Calculated properties

SnFeLaCaO6 in Pc, chlorine incorporated on the oxygen sublattice (Cl_O) (site 6 of 6), 1 in 24 by hybrid DFT (HSE06) (remark: not the ground state; doubtful) -> theoretical largest energy gap near the Fermi level 1.495 eV
LaCa4Sr2 (11-20) surface in P3m1, 3.9 Å film by WC -> theoretical band gap E_g 0.0 eV
Ga2Rh4Mg5 in P-1, neutral rhodium vacancy defect (Vac_Rh) (11-fold site), 33-atom cell by DFT (r2SCAN) -> density of states within about 0.4 eV of the Fermi energy 0.278 states/eV per atom
AlRbS2 in C2/c by DFT (PBEsol) -> formation energy -1.3 eV/atom